Computed values

* AgSSeY in No. 166: r2SCAN meta-GGA mh* (harmonic average over directions) 1.127 m_e
* IrRhTi4 in No. 123, neutral V_Ti defect (next to 1 Ir, 4 Rh and 9 Ti), relative to the pure elements, supercell of 24 atoms: HSE06 hybrid DFT (remark: doubtful: it includes the strain energy of another functional's geometry) E_f 3.91 eV
* AuIn2SbSn2 in No. 166, (11-20) surface, 5.4 Å thick film: HSE06 hybrid DFT E_vac − EF 3.97 eV
* AlCl3 in R-3, neutral Li interstitial, 32-atom cell: r²SCAN+rVV10 calculated largest spacing between adjacent energy levels near the Fermi level 5.815 eV, calculated occupied-unoccupied gap 0.000 eV